DFT results

In2 Pd1 Sr1 (Cmcm), dilute Cu impurity by DFT-r2SCAN (remark: it replaces Pd) -> heat of solution at saturation 0.33 eV, change of volume -0.7 Å³ per solute atom